crystal; case; functional; remark; energy of mixing from Bi2Sb4Se6Te3 and In2Sb4Se6Te3 as such sheets [meV/atom]
BiInSb4Se6Te3; 2D slab; DFT (PBE); doubtful: it includes the strain energy of another functional's geometry; 1.908